Crystal & Symmetry & Method & Result \\
\hline
FeRh6B3 & Cmc21 & r2SCAN meta-GGA & mass per unit volume 10.20 g/cm³; decomposition energy ΔE_d (compound minus competing phases) 60 meV atom⁻¹; cohesion energy 5.86 eV/atom; total DOS at the Fermi energy 0.69 per eV per atom \\
CaPd2Si2 & I4/mmm & r2SCAN meta-GGA & mass per unit volume 5.90 g/cm³; decomposition energy ΔE_d (compound minus competing phases) -47 meV atom⁻¹; cohesion energy 4.74 eV/atom; total DOS at the Fermi energy 0.51 per eV per atom \\
HfNb2C2 & R-3m, #166 & r2SCAN meta-GGA & mass per unit volume 9.58 g/cm³; decomposition energy ΔE_d (compound minus competing phases) 8 meV atom⁻¹; cohesion energy 7.67 eV/atom; total DOS at the Fermi energy 0.22 per eV per atom \\
Li2InO2F & Pmmn, #59 & r2SCAN meta-GGA & mass per unit volume 4.87 g/cm³; decomposition energy ΔE_d (compound minus competing phases) 32 meV atom⁻¹; cohesion energy 4.33 eV/atom \\